Task: estimate the PBEsol0 result for In2GaAlN4 in P3m1, no. 156.
Answer: computed band gap Eg 2.17 eV

Task: estimate the HSE06 result for Al2GeSe in I-42d, no. 122 (+3% biaxial strain in the (001) plane).
Answer: computed band gap Eg 1.80 eV

Q: What does mBEEF give for SrCa2Te3 in P-3m1, no. 164?
A: The computed band gap Eg is 2.30 eV.

Task: estimate the HISS result for Y2PdSi in Amm2, no. 38.
Answer: computed band gap Eg 0.00 eV

Q: What does LDA give for Mg2TaN3 in Cmc21, no. 36?
A: The computed band gap Eg is 2.94 eV.

Q: What does DD-RSH-CAM give for BSiSbN4 in R3, no. 146 (on the lattice of BSiPN4)?
A: The computed band gap Eg is 6.26 eV.

Task: estimate the DSH result for ordered ZnS0.6Te0.4 in C2, no. 5 (-1.5% uniaxial strain along [010]).
Answer: computed band gap Eg 2.91 eV

Task: estimate the HSE06 result for MgIr2Ga in P4/mmm, no. 123 (+0.75% biaxial strain in the (100) plane).
Answer: computed band gap Eg 0.00 eV

Task: estimate the HSE06 result for Zr2CoNi in P21/m, no. 11 (-1% biaxial strain in the (001) plane).
Answer: computed band gap Eg 0.00 eV

Task: estimate the PBEsol result for NiAlGe in F-43m (at 4 GPa).
Answer: computed band gap Eg 0.00 eV

Q: What does HSE06 give for Sr2CuO2I in R-3m?
A: The computed band gap Eg is 4.13 eV.

Task: estimate the RS-DDH result for SrLi2GeS2Se2 in C2, no. 5 (-1% biaxial strain in the (001) plane).
Answer: computed band gap Eg 3.01 eV